Calculated properties

Sc6Os3RuAu2 (space group I4mm) by r2SCAN -> DOS within ~0.4 eV of EF 0.399 states/eV per atom, frequency of the highest optical mode at Γ in the computed cell 329.0 1/cm, enthalpy of mixing ΔH_mix from the P4/mmm end members Sc3Ru2Au and Sc3Os2Au -1.681 meV/atom
monoclinic Pb2SnTa9 (space group C2/m) by r2SCAN -> DOS within ~0.4 eV of EF 0.625 states/eV per atom, Hill-averaged shear modulus GH 50.77 GPa, polycrystalline Young's modulus (Hill) 139.3 GPa, frequency of the highest optical mode at Γ in the computed cell 210.9 1/cm, νH 0.372, vL (polycrystal) 3.965 km s⁻¹
rhombohedral Sn2In3GeSb3 (space group R3) by PBEsol -> DOS within ~0.4 eV of EF 0.386 states/eV per atom, Hill-averaged shear modulus GH 18.68 GPa, polycrystalline Young's modulus (Hill) 49.09 GPa, frequency of the highest optical mode at Γ in the computed cell 147.1 1/cm, enthalpy of mixing ΔH_mix from the P3m1 end members InSnSb and InGeSb 6.536 meV/atom, νH 0.314
monoclinic RuMgO4 (space group P2/c) by optB86b-vdW -> DOS within ~0.4 eV of EF 0.636 states/eV per atom